Simulation summary

K3NiSbO5 (space group C2/m)
functional: DFT-r2SCAN
calculated least direct gap: 2.36 eV

LuAlO<sub>3</sub> (space group P6<sub>3</sub>cm)
functional: DFT-HSE06
calculated least direct gap: 5.59 eV
density: 7.39 g/cm³
energy above competing phases: 66 meV/atom
measured: LuAlO3 (perovskite, Pnma): density 8.3 g/cm³ (single crystal, Ce-activated)